Crystal; Symmetry; Functional; Result; observed
rubidium lithium zinc oxide (RbLiZnO2); I-4m2, No. 119; full matrix elements in PBEsol, on HSE06's bands; electron mobility from full matrix elements 53 cm²/(V s); -
Cs2Te5; Cmcm; r2SCAN+rVV10; volume 42 Å³/atom; -
Pt-Be compound PtBe; P4/mmm, No. 123; r²SCAN; "density 14.91 g/cm³; energy above competing phases -27 meV/atom; cohesive energy 5.51 eV/atom; states at Fermi level 0.20 per eV per atom"; -
lithium trifluoroberyllate; Ama2, No. 40; r2SCAN, of the electrons alone, at long wavelengths; "birefringence 0.015; refractive index 1.273"; LiBeF3 (phase not stated): refractive index = 1.35
potassium barium germanide (KBa3Ge4); Pmm2, No. 25; phonons alone in r2SCAN, at 300 K; mean free path of electrons at 300 K in r2SCAN 5.7 nm; -
Cu2O2S; I-4, No. 82; r²SCAN; net moment 0.0 μB/atom; -
Rh-Nb-In compound Rh2NbIn; Fm-3m, No. 225; r²SCAN; energy of formation -0.4 eV/atom; -
SnGe2S3; P3m1; r²SCAN; energy of formation -0.2 eV/atom; -